r2SCAN meta-GGA predicts that Mg2HfNbO6 [P4/mmm] has a DOS(E$_{F}$) of 0.239 states/eV per atom.
PBE+D3(BJ) predicts that PtSTe [No. 187] has a DOS(E$_{F}$) of 0.587 states/eV per atom.
WC predicts that 1T-WTe2 [P-3m1] has a DOS(E$_{F}$) of 0.345 states/eV per atom and an average v$_{F}$ of 3.510 10⁵ m/s.
DFT (PBE) gives rock-salt TiC [Fm-3m] (+1% biaxial strain in the (111) plane) a DOS(E$_{F}$) of 0.155 states/eV per atom, a strain energy of 3.327 meV atom⁻¹ and an avg. in-plane stress (+ = tension) of 5.154 GPa.
WC predicts that Ga2SbBi [R3m] has a DOS(E$_{F}$) of 0.033 states/eV per atom.
r2SCAN meta-GGA gives RhCo [No. 187] a DOS(E$_{F}$) of 0.713 states/eV per atom, an average v$_{F}$ of 4.905 10⁵ m/s, a spin polarization around the Fermi energy of -50.53 % and a largest single-site spin moment (m$_{max}$) of 2.179 μ_B.
SCAN predicts that cubic perovskite SrNbO$_{3}$ (+1.2% isotropic strain within the (001) plane) (remark: doubtful: the k-mesh, or the interpolation on it, may be too coarse) has a DOS(E$_{F}$) of 0.257 states/eV per atom.
WC predicts that MnCo [No. 123] (-3% biaxial strain in (110), no Poisson relaxation) has a DOS(E$_{F}$) of 1.147 states/eV per atom, an average v$_{F}$ of 3.490 10⁵ m/s, a spin polarization around the Fermi energy of 14.50 % and a largest single-site spin moment (m$_{max}$) of 0.597 μ_B.
DFT (PBE) predicts that NiAs-type PtSn [No. 194] ([11$\bar{2}$0] axis strained by +2%, remaining dimensions unchanged) has a DOS(E$_{F}$) of 0.398 states/eV per atom, an average v$_{F}$ of 9.257 10⁵ m/s, a strain energy of 3.851 meV atom⁻¹ and a σ (uniaxial, tension positive) of 2.873 GPa.
AM05 gives ScNbC$_{2}$ [No. 166] a DOS(E$_{F}$) of 0.164 states/eV per atom and an average v$_{F}$ of 5.440 10⁵ m/s.
r2SCAN+rVV10 gives SrHfBi2Sb4 [P4/mmm] (at 2 GPa) (remark: doubtful: the k-mesh, or the interpolation on it, may be too coarse) a DOS(E$_{F}$) of 0.688 states/eV per atom.
DFT (PBEsol) predicts that In4Sb3I3 [P2/m] (-0.75% biaxial strain in the (001) plane) has a DOS(E$_{F}$) of 0.326 states/eV per atom, a strain energy of 0.532 meV atom⁻¹ and an avg. in-plane stress (+ = tension) of -0.352 GPa.
r2SCAN+rVV10 gives Sn2PI [Pmc21] (-1.5% biaxial strain in the (100) plane) a DOS(E$_{F}$) of 0.203 states/eV per atom.
AM05 predicts that ordered Ta$_{0.5}$Nb$_{0.5}$C [No. 187] (+2.25% biaxial strain in (10$\bar{1}$0), no Poisson relaxation) has a DOS(E$_{F}$) of 0.852 states/eV per atom and an average v$_{F}$ of 3.545 10⁵ m/s.
DFT (PBE) gives B1 columbium carbide a DOS(E$_{F}$) of 0.376 states/eV per atom and an average v$_{F}$ of 7.993 10⁵ m/s.
GFN1-xTB (tight binding) gives Si4Ge3C [P-43m] a DOS(E$_{F}$) of 0.103 states/eV per atom.
optB88-vdW predicts that cubic Laves phase HfV$_{2}$ has a DOS(E$_{F}$) of 2.248 states/eV per atom.
r2SCAN meta-GGA predicts that PtNiSi$_{2}$ [No. 26] has a DOS(E$_{F}$) of 0.214 states/eV per atom.
DFT (PBEsol) gives InBi (indium monobismuthide) [No. 216] a DOS(E$_{F}$) of 0.090 states/eV per atom.
PBE+D3(BJ) gives NbMoSe$_{3}$S [No. 156] (-1.5% isotropic strain within the (0001) plane) a DOS(E$_{F}$) of 0.500 states/eV per atom, a strain energy of 5.962 meV atom⁻¹ and an avg. in-plane stress (+ = tension) of -3.284 GPa.
WC predicts that Sr$_{2}$ZrVO$_{6}$ [No. 123] (+4.5% isotropic strain within the (001) plane) has a DOS(E$_{F}$) of 0.278 states/eV per atom, a spin polarization around the Fermi energy of 100 % and a largest single-site spin moment (m$_{max}$) of 0.984 μ_B.
DFT (PBEsol) predicts that RbAu5 [P6/mmm] (on the lattice of KAu5) has a DOS(E$_{F}$) of 0.231 states/eV per atom.
DFT (PBEsol) predicts that TiS$_{2}$ (titanium disulphide) [No. 137] (under an applied pressure of 4 GPa) has a DOS(E$_{F}$) of 0.037 states/eV per atom.
DFT (PBE) predicts that Ta$_{2}$NbC$_{3}$ [No. 189] (under an applied pressure of 4 GPa) has a DOS(E$_{F}$) of 0.638 states/eV per atom.
DFT (PBEsol) predicts that TaV2MoCN3 [P3m1, No. 156] (biaxially strained by +2.4% in the (0001) plane, cell otherwise fixed) has a DOS(E$_{F}$) of 0.293 states/eV per atom.
revPBE predicts that BiNbSe$_{4}$ [No. 65] has a DOS(E$_{F}$) of 0.243 states/eV per atom.
DFT (PBEsol) gives PtCo3GeSi3 [Pm] (-1.2% biaxial strain in the (001) plane) a DOS(E$_{F}$) of 0.286 states/eV per atom.
DFT (PBEsol) gives a two-dimensional crystal of TiMoS$_{2}$Se$_{2}$ (remark: doubtful) a DOS(E$_{F}$) of 0.522 states/eV per atom.
r2SCAN meta-GGA predicts that Mn$_{3}$Co$_{3}$AsP$_{2}$ [No. 189] (strained +6.75% in shear between [1$\bar{1}$00] and [11$\bar{2}$0]) has a DOS(E$_{F}$) of 0.384 states/eV per atom, a spin polarization around the Fermi energy of -38.26 % and a largest single-site spin moment (m$_{max}$) of 3.364 μ_B.
DFT (PBE) predicts that WC-type molybdenum mononitride has a DOS(E$_{F}$) of 0.529 states/eV per atom and an average v$_{F}$ of 6.491 10⁵ m/s.
DFT (PBE) gives NaScBi2As2 [Pm] (on the lattice of NaScBi2Sb2) (remark: doubtful) a DOS(E$_{F}$) of 0.567 states/eV per atom.
DFT (PBE) predicts that Pb$_{2}$BiVO$_{6}$ [No. 123] (remark: not the ground state) has a DOS(E$_{F}$) of 0.089 states/eV per atom, a spin polarization around the Fermi energy of 40.10 % and a largest single-site spin moment (m$_{max}$) of 1.083 μ_B.